Simulation summary

| Crystal | Space group | Method | RPBE molecular adsorption energy of H2O [eV] |
|---|---|---|---|
| BrMo3S3 (10-11) | R-3, No. 148 | RPBE | -0.51 |
| AlCuS4Zn2 (101) | I-42m, No. 121 | RPBE | -0.63 |